amorphous Ga-Zn mixed oxide with a molar Ga-to-Zn ratio of 2:1, Ga atom (with a share of the trapped electrons; neighbours O at 1.89, 1.91 and 1.94 Å; nearest metal Ga at 2.72 Å; 1.71 Å from the defect) at an O vacancy (charge 0; the missing O was bonded to 2 Ga and 1 Zn; nearest metals Ga at 1.5 Å, Ga at 1.7 Å, Zn at 2.6 Å, Zn at 3.2 Å and Ga at 3.6 Å) by r2SCAN (remark: not checked against measurements; a learned potential made the glass; with the core hole its sign may differ) -> initial-state Ga 1s binding-energy shift (relative to its element's mean in the defect-free film) 0.52 eV, initial-state Ga 1s binding-energy shift (relative to the same atom without the defect) 0.18 eV
amorphous In-Ga-Zn oxide (In:Ga:Zn = 1:4:1), Ga atom (bonded to 5 O; 3.38 Å from the defect) at an O vacancy holding two H (charge +2; as one H on metal and a hydroxyl; the missing O was bonded to 1 In, 1 Ga and 2 Zn; nearest metals Zn at 1.9 Å, Zn at 2.0 Å, Ga at 2.2 Å, In at 2.4 Å and Ga at 3.5 Å) by r2SCAN (remark: not checked against measurements; a learned potential made the glass; the structure isn't a minimum in HSE06; without the cell's charged background, about 0.2 eV higher per unit of positive charge; with the core hole its sign may differ) -> initial-state Ga 1s binding-energy shift (relative to its element's mean in the defect-free film) 0.22 eV, initial-state Ga 1s binding-energy shift (relative to the same atom without the defect) 0.10 eV
amorphous In-Ga mixed oxide with a molar In-to-Ga ratio of 1:5, Ga atom (neighbours O at 1.90, 1.94, 1.95, 2.17 and 2.33 Å; H at 1.58 Å; nearest metal Ga at 2.96 Å; 1.58 Å from the defect) at an O vacancy holding one H (charge -1; as H on metal; the missing O was bonded to 4 Ga; nearest metals Ga at 1.4 Å, Ga at 1.8 Å, Ga at 2.3 Å, Ga at 2.5 Å and Ga at 3.3 Å) by r2SCAN (remark: not checked against measurements; a learned potential made the glass; it may ionize in a larger cell; metals trap two of the electrons, and in HSE06 such forms are almost never as stable as charge +1; without the cell's charged background, about 0.2 eV higher per unit of positive charge; with the core hole its sign may differ) -> initial-state Ga 1s binding-energy shift (relative to its element's mean in the defect-free film) -0.59 eV, initial-state Ga 1s binding-energy shift (relative to the same atom without the defect) -0.54 eV
amorphous Ga2O3 (a-Ga2O3), Ga atom (bonded to 4 O; 2.07 Å from the defect) at an O vacancy (charge +2; the missing O was bonded to 3 Ga; nearest metals Ga at 1.9 Å, Ga at 2.1 Å, Ga at 2.4 Å, Ga at 3.5 Å and Ga at 3.5 Å) by r2SCAN (remark: not checked against measurements; a learned potential made the glass; without the cell's charged background, about 0.2 eV higher per unit of positive charge; with the core hole its sign may differ) -> initial-state Ga 1s binding-energy shift (relative to its element's mean in the defect-free film) 0.46 eV, initial-state Ga 1s binding-energy shift (relative to the same atom without the defect) 0.39 eV
amorphous In-Ga-Zn oxide (In:Ga:Zn = 1:3:6), Ga atom (bonded to 4 O; 3.59 Å from the defect) at an O vacancy with one H 3.7 Å away (charge -1; as H on metal; the missing O was bonded to 1 Ga and 3 Zn; the metals nearest to the vacant site are Ga at 1.3 Å, Ga at 1.7 Å, Zn at 2.3 Å, Zn at 3.3 Å and Zn at 3.4 Å) by r2SCAN (remark: not checked against measurements; a learned potential made the glass; metals trap two of the electrons, and in HSE06 such forms are almost never as stable as charge +1; without the cell's charged background, about 0.2 eV higher per unit of positive charge; with the core hole its sign may differ) -> initial-state Ga 1s binding-energy shift (relative to its element's mean in the defect-free film) -0.24 eV, initial-state Ga 1s binding-energy shift (relative to the same atom without the defect) -0.15 eV
amorphous Ga-Zn mixed oxide with a molar Ga-to-Zn ratio of 1:1, Ga atom (bonded to 4 O; 3.77 Å from the defect) at interstitial H (charge -1; as H on metal; nearest metals Ga at 1.6 Å, Zn at 1.7 Å, Zn at 2.7 Å, Ga at 2.7 Å and Ga at 3.2 Å) by r2SCAN (remark: not checked against measurements; a learned potential made the glass; usually not the lowest form at this charge; includes a lasting rearrangement of the glass; without the cell's charged background, about 0.2 eV higher per unit of positive charge; with the core hole its sign may differ) -> initial-state Ga 1s binding-energy shift (relative to its element's mean in the defect-free film) 0.16 eV, initial-state Ga 1s binding-energy shift (relative to the same atom without the defect) 0.10 eV
amorphous In-Ga mixed oxide with a molar In-to-Ga ratio of 1:2, Ga atom (bonded to 4 O; to 5 O without the defect; 2.33 Å from the defect) at an O vacancy holding one H (charge +1; as H on metal; the missing O was bonded to 1 In and 2 Ga; nearest metals Ga at 1.9 Å, In at 2.2 Å, Ga at 2.3 Å, Ga at 3.1 Å and Ga at 3.7 Å) by r2SCAN (remark: not checked against measurements; a learned potential made the glass; without the cell's charged background, about 0.2 eV higher per unit of positive charge; with the core hole its sign may differ) -> initial-state Ga 1s binding-energy shift (relative to its element's mean in the defect-free film) 0.40 eV, initial-state Ga 1s binding-energy shift (relative to the same atom without the defect) 0.48 eV
amorphous In-Ga mixed oxide with a molar In-to-Ga ratio of 2:1, Ga atom (bonded to 6 O; to 5 O without the defect; 3.81 Å from the defect) at interstitial H (charge -1; as H on metal; nearest metals In at 1.7 Å, Ga at 2.6 Å, In at 2.8 Å, In at 3.0 Å and In at 3.4 Å) by r2SCAN (remark: not checked against measurements; a learned potential made the glass; usually not the lowest form at this charge; includes a lasting rearrangement of the glass; without the cell's charged background, about 0.2 eV higher per unit of positive charge; with the core hole its sign may differ) -> initial-state Ga 1s binding-energy shift (relative to its element's mean in the defect-free film) -0.21 eV, initial-state Ga 1s binding-energy shift (relative to the same atom without the defect) -0.11 eV
amorphous InGaZnO4 generated with a cooling rate of 3 K/ps, Ga atom (bonded to 4 O; 3.57 Å from the defect) at an O vacancy with one H 3.6 Å away (charge -1; as H on metal; the missing O was bonded to 2 In and 1 Zn; the metals nearest to the vacant site are Zn at 1.4 Å, Ga at 1.5 Å, In at 2.4 Å, Zn at 2.9 Å and Zn at 3.5 Å) by r2SCAN (remark: not checked against measurements; a learned potential made the glass; metals trap two of the electrons, and in HSE06 such forms are almost never as stable as charge +1; without the cell's charged background, about 0.2 eV higher per unit of positive charge; with the core hole its sign may differ) -> initial-state Ga 1s binding-energy shift (relative to its element's mean in the defect-free film) 0.38 eV, initial-state Ga 1s binding-energy shift (relative to the same atom without the defect) 0.15 eV
amorphous In-Ga-Zn-O (In:Ga:Zn = 1:3:2), Ga atom (bonded to 4 O; to 5 O without the defect; 3.21 Å from the defect) at an O vacancy (charge +2; the missing O was bonded to 2 In, 1 Ga and 1 Zn; nearest metals Zn at 2.2 Å, In at 2.3 Å, In at 2.3 Å, Ga at 2.9 Å and Ga at 3.2 Å) by r2SCAN (remark: not checked against measurements; a learned potential made the glass; without the cell's charged background, about 0.2 eV higher per unit of positive charge; with the core hole its sign may differ) -> initial-state Ga 1s binding-energy shift (relative to its element's mean in the defect-free film) 0.29 eV, initial-state Ga 1s binding-energy shift (relative to the same atom without the defect) 0.36 eV
amorphous In-Ga-Zn oxide (In:Ga:Zn = 2:3:1), Ga atom (bonded to 4 O; 3.74 Å from the defect) at an O vacancy (charge +2; the missing O was bonded to 1 In and 2 Ga; nearest metals Ga at 2.0 Å, In at 2.0 Å, Ga at 3.0 Å, Ga at 3.1 Å and Ga at 3.5 Å) by r2SCAN (remark: not checked against measurements; a learned potential made the glass; without the cell's charged background, about 0.2 eV higher per unit of positive charge; with the core hole its sign may differ) -> initial-state Ga 1s binding-energy shift (relative to its element's mean in the defect-free film) 0.60 eV, initial-state Ga 1s binding-energy shift (relative to the same atom without the defect) 0.50 eV
amorphous Ga-Zn mixed oxide with a molar Ga-to-Zn ratio of 1:2, Ga atom (bonded to 4 O; 3.84 Å from the defect) at an O vacancy with one H 2.8 Å away (charge -1; as H on metal; the missing O was bonded to 3 Ga; the metals nearest to the vacant site are Ga at 1.5 Å, Ga at 1.6 Å, Ga at 2.5 Å, Zn at 3.3 Å and Zn at 3.7 Å) by r2SCAN (remark: not checked against measurements; a learned potential made the glass; metals trap two of the electrons, and in HSE06 such forms are almost never as stable as charge +1; without the cell's charged background, about 0.2 eV higher per unit of positive charge; with the core hole its sign may differ) -> initial-state Ga 1s binding-energy shift (relative to its element's mean in the defect-free film) 0.03 eV, initial-state Ga 1s binding-energy shift (relative to the same atom without the defect) 0.07 eV
amorphous In-Ga-Zn-O (In:Ga:Zn = 1:1:2), Ga atom (bonded to 4 O; 2.67 Å from the defect) at interstitial H (charge +1; as a hydroxyl; nearest metals Ga at 2.5 Å, Zn at 2.6 Å, Ga at 2.7 Å, In at 2.7 Å and In at 2.8 Å) by r2SCAN (remark: not checked against measurements; a learned potential made the glass; includes a lasting rearrangement of the glass; without the cell's charged background, about 0.2 eV higher per unit of positive charge; with the core hole its sign may differ) -> initial-state Ga 1s binding-energy shift (relative to its element's mean in the defect-free film) -0.08 eV, initial-state Ga 1s binding-energy shift (relative to the same atom without the defect) -0.01 eV
amorphous In-Ga-Zn-O (In:Ga:Zn = 1:2:1), Ga atom (bonded to 4 O; 2.86 Å from the defect) at interstitial H (charge +1; as a hydroxyl; nearest metals Ga at 2.3 Å, Ga at 2.4 Å, In at 2.8 Å, Ga at 2.9 Å and In at 3.0 Å) by r2SCAN (remark: not checked against measurements; a learned potential made the glass; includes a lasting rearrangement of the glass; without the cell's charged background, about 0.2 eV higher per unit of positive charge; with the core hole its sign may differ) -> initial-state Ga 1s binding-energy shift (relative to its element's mean in the defect-free film) 0.45 eV, initial-state Ga 1s binding-energy shift (relative to the same atom without the defect) 0.23 eV